First-principles data

When ScBi2FeO6 (No. 146) is calculated with GGA-PBEsol (remark: not the ground state), the elastic Debye temperature θD is 332.0 K.
When TaVN2 (No. 187) is calculated with PET-OMat-S (machine-learned potential), the incompressibility is 321 GPa.
We ran GGA-PBEsol on Ta2NbW2C5 (No. 12) and found that its D(E) averaged from about 0.2 eV below to about 0.2 eV above EF is 0.393 states/eV per atom.
We ran revPBE on a 2D slab of HfSn2Se6 (+0.75% biaxial strain in its plane) and found that its electron affinity is 5.3 eV.